compound & symmetry & method & width of the photon-energy interval showing hyperbolic behaviour [eV] & chroma & L* colour parameter & CIELAB a* & b* (yellowness/blueness) & plasma energy (minimum over polarisation directions) [eV] \\
\hline
Bi$_{3}$AsSe$_{2}$ & #15 & r²SCAN+rVV10 & 0.00 & 2 & 89.4 & 0.00 & -2 & 4.62 \\
GdFeO3-type MnBiO$_{3}$ & - & r²SCAN+rVV10 & 0.00 & 8 & 49 & 0.00 & -8 & 2.64 \\
Co$_{2}$Tb$_{3}$Ge$_{7}$ & #65 & DFT (r2SCAN) & 0.00 & 3 & 79 & -2 & 1 & 2.36 \\
delta-NbN & - & DFT (r2SCAN) & 0.00 & 2 & 96 & -1 & 2 & 10.01 \\
In5Bi3 & I4/mcm & DFT (r2SCAN) & 0.00 & 2 & 92 & 0.00 & 2 & 3.11 \\
InTa$_{3}$ & #223 & DFT (r2SCAN) & 0.00 & 6 & 81 & -3 & 5 & 4.52 \\
Ta$_{2}$C & #60 & DFT (r2SCAN) & 0.00 & 3 & 75 & 2 & 2 & 2.45 \\
Zr$_{4}$N$_{5}$ & #12 & DFT (r2SCAN) & 0.33 & 17 & 50 & 7 & -16 & 1.75 \\